| Crystal | System | Functional | Remark | Lowest unoccupied level of the slab (after the step, with any gaseous product gone, relative to vacuum) [eV] |
|---|---|---|---|---|
| amorphous SiO2 with a surface OH density of 4.1 nm⁻² | reaction (O)2Zr(C5H5)(NMe2)* + H2O → (O)2Zr(C5H5)(OH)* + HNMe2 (co-reactant's ligand exchange; following O-H* + ZrCp(NMe2)3 → O-Zr(C5H5)(NMe2)2* + HNMe2 and then O-H* + O-Zr(C5H5)(NMe2)2* → (O)2Zr(C5H5)(NMe2)* + HNMe2; the grafted Zr is bonded to two O of the surface), in-plane supercell area of 1.45 nm² | HSE06-D3(BJ)//r2SCAN+rVV10 | one patch of a glass that a learned potential made; the reference surface relaxed to a lower form | -1.15 |
| Ge(110), with one H on each top Ge atom | etch step (*Ge)(*GeH)2Ge• + CH2F2(g) → (*Ge)(*GeH)2GeF + CH2F(g) (the dangling bond taking F from CH2F2), 1.36 nm² cell | r2SCAN+rVV10 | its k-points omit Γ, so the gap may be too wide | -3.05 |
| Si(100)-(2×1) with a monolayer of hydrogen (one H on every dimerized Si) | reaction Si-H* + ZrI4 → Si-ZrI3* + HI (ligand exchange on a hydrogen-ended surface), in-plane supercell area of 1.18 nm² | HSE06-D3(BJ)//r2SCAN+rVV10 | its k-points omit Γ, so the gap may be too wide | -3.79 |